First-principles data

rev-vdW-DF2 predicts that the (110) surface plane of WMoPt4 (space group P4/mmm) (3.9 Å slab) (remark: doubtful: it includes the strain energy of another functional's geometry) has a surface formation energy of 2.7 J/m^2.